DFT results

1. In5AlP6 [P3m1, No. 156]: PBE+D3(BJ) (remark: doubtful: it includes the strain energy of another functional's geometry) formation energy -0.2 eV per atom
2. BiNbC2 [P6_3mc, No. 186]: r2SCAN meta-GGA (remark: doubtful: it includes the strain energy of another functional's geometry) formation energy 0.7 eV per atom
3. Ge3Si5 [R3m]: GGA-PBEsol formation energy 0.0 eV per atom
4. SnPb6Ge7 [C2]: vdW-DF-C09 (remark: doubtful: it includes the strain energy of another functional's geometry) formation energy 0.3 eV per atom
5. Co3IrSi8 [C2/m]: RPBE (remark: doubtful: it includes the strain energy of another functional's geometry) formation energy -0.4 eV per atom
6. Co2NiPAs2 [Cmc2_1, No. 36]: GGA-PBE formation energy -0.4 eV per atom
7. SnO2 [C2221]: GGA-PBE formation energy -1.3 eV per atom; vs expt.: SnO2 (rutile, P42/mnm): formation enthalpy -2 eV/atom
8. NiCu2Zn [P4/mmm]: GGA-PBE formation energy -0.1 eV per atom
9. Pb3Hf2O7 [I4/mmm]: LAK (remark: doubtful: it includes the strain energy of another functional's geometry) formation energy -2.6 eV per atom
10. Sn4S3Se5 [P3m1]: rev-vdW-DF2 formation energy -0.1 eV per atom
11. FeCo3S8 [R-3]: GGA-PBE formation energy -0.4 eV per atom
12. TaNbS5 [I4mm]: DFT-LDA formation energy -0.6 eV per atom